{"formula": "demicheleite-(Cl) (bismuth sulfide chloride)", "xc": "HSE06@PBE", "computed widest gap near the Fermi level [eV]": 2.425, "computed gap between filled and empty levels [eV]": 2.425, "experiment": "band gap = 1.89 eV (SbSI type)"}